Compound	Method	Remark	Dissociation energy at 0 K [eV]
loss of a neutral Br atom from gaseous SBr⁻ to give S⁻	ωB97M-V//ωB97X-D3(BJ)	not checked against measurements	2.89